Crystal & Symmetry & expt. & Method & Result \\
\hline
Li$_4$MnCr$_3$(PO$_4$)$_4$ & Pm, No. 6 & - & r2SCAN+U & electron density of states mass 3.9 m_e; effective density of conduction states at 300 K 1.9e+20 per cm³; distance to the next conduction band of its spin 0.33 eV; distance to the conduction bottom of the other spin 0.27 eV; hole mass 3.4 m_e; hole density of states mass 5.7 m_e \\
Cu$_6$MnCm$_4$S$_{10}$ & P$\bar{1}$, No. 2 & - & r²SCAN & electrons per atom (filled shells, Cu 3d) 9.7; band centre from the valence band top (filled shells, Cu 3d) -2.14 eV; electrons per atom (filled shells, Mn 3d) 5.3; band centre from the valence band top (filled shells, Mn 3d) -3.08 eV; electrons per atom (filled shells, Cm 6d) 2.0; electrons per atom (filled shells, Cm 5f) 7.2 \\
AuGa$_2$Te$_4$ & P$\bar{4}$2m, No. 111 & - & r2SCAN+rVV10 & mean Bader charge (Au) -0.27 e; mean Bader charge (Ga) 0.67 e; mean Bader charge (Te) -0.27 e \\
Sr$_5$Cu$_2$Zn$_5$ & C2/m, No. 12 & - & r²SCAN & electrons per atom (filled shells, Cu 3d) 9.9; band centre from the Fermi level (filled shells, Cu 3d) -3.09 eV; electrons per atom (filled shells, Zn 3d) 10; band centre from the Fermi level (filled shells, Zn 3d) -7.41 eV \\
Sr$_4$MnFe$_3$O$_{12}$ & Im$\bar{3}$m, No. 229 & - & r²SCAN & mean spins with what they induce (Mn) 3.29 μB; mean spins with what they induce (Fe) 3.88 μB \\
Np$_2$Pd$_2$In & P4/mbm, No. 127 & - & r²SCAN & field gradient Vzz (Pd) 10.2 ×10²¹ V/m²; field gradient's asymmetry (Pd) 0.50; quadrupole coupling size (Pd) 163 MHz; highest NQR line (Pd) 46.8 MHz; field gradient Vzz (In) 5.98 ×10²¹ V/m²; field gradient's asymmetry (In) 0.22 \\
GaSe & C2/m, No. 12 & GaSe (phase not stated): refractive index = 2.94 (at 589 nm), electronic permittivity = 7 (single crystal, optical dielectric constant), size of the birefringence = 0.373 (single crystal, negative (ne < no)) & r2SCAN+rVV10 shifted to the HSE06 gap & refractive index at long wavelengths 2.70; electronic permittivity 7.31; refractive index at 589 nm 2.98; birefringence at long wavelengths 0.270; birefringence at 589 nm 0.464; onset of direct absorption at 1 per μm 2.27 eV \\
K$_2$NiRhF$_6$ & I4/mmm, No. 139 & - & r2SCAN+U & mean Bader charge (K) 0.90 e; mean Bader charge (Ni) 1.49 e; mean Bader charge (Rh) 1.27 e; mean Bader charge (F) -0.76 e \\